DFT results

CaFe2P2 (I4/mmm), (100) surface, 7.6 Å film by MACE-MPA-0 (machine-learned potential) -> surface energy per unit area 1.73 J m-2
PtAu(11-20) slab (No. 187), 7.0 Å thin film by PBEsol -> average distance from each atom to its closest neighbor 2.654 Å, vertical distance between the film's topmost and bottommost nuclei 5.619 Å, smallest interatomic separation 2.556 Å
W2MoSi6(001) slab (No. 21), 19.8 Å thin film by SCAN -> calculated bandgap 0.00 eV
LaScTa2O8 (Cm) by MACE-MPA-0 (machine-learned potential) -> volume per atom 13.9 A^3/atom
GaAlAsSb (R3m), neutral Al-on-As antisite, 28-atom cell, from the pure elements by LDA (remark: doubtful: it includes the strain energy of another functional's geometry) -> E_form 2.66 eV
CdI2-type iron(II) bromide, 2D sheet, 1-layer by rev-vdW-DF2 -> density of electronic states g(E) within roughly 0.2 eV on either side of the Fermi level 0.941 states/eV per atom, spin polarization around the Fermi energy -100 %, largest atomic spin magnetic moment 3.452 Bohr magnetons
Ti2GeSi3(100) slab (No. 5), 4.2 Å thin film by PBEsol -> average distance from each atom to its closest neighbor 2.460 Å, vertical distance between the film's topmost and bottommost nuclei 2.442 Å, smallest interatomic separation 2.405 Å
AuCu3-type YSn3 (Pm-3m), (111) surface, 13.4 Å film by PBEsol -> workfunction 3.98 eV
In5GaTe5Se, sheet by PBEsol -> electron affinity 4.28 eV
TiWGa6 (No. 12) by PBE (remark: without LO-TO splitting) -> highest-frequency Γ mode without LO–TO splitting 255 1/cm
Zr2TiPtSi4 (No. 6), neutral Zr vacancy (14-fold site), relative to the pure elements, supercell of 32 atoms by MS2 (remark: doubtful: it includes the strain energy of another functional's geometry) -> E_form 3.47 eV
Sn3SSe5 (No. 156), neutral Se vacancy (site 1 of 5), 36 atoms per supercell by PBE+D3(BJ) -> average displacement of first-nearest-neighbor atoms away from the defect site 0.012 Å, maximum atomic displacement in the host lattice 0.626 Å